Calculated properties

## SrPdGe₃ [I4mm], Va_Sr[0] center, 25-atom cell, chemical potentials of the pure elements
r2SCAN meta-GGA results
formation energy: 3.59 eV

## TiPt₂CuAl₂ [P2/m], (110) facet, film thickness 7.5 Å
HSEsol results
density of states within about 0.2 eV of the Fermi level: 0.454 states/eV per atom